Calculated properties

(110) TaNbNi surface (Fmmm), 4.2 Å thick film by HSE06 (remark: doubtful: it includes the strain energy of another functional's geometry) → surface energy 2.61 J/m2
NbMoO4 (I-4m2), (100) surface, 4.0 Å film by PBEsol → surface energy 1.09 J/m2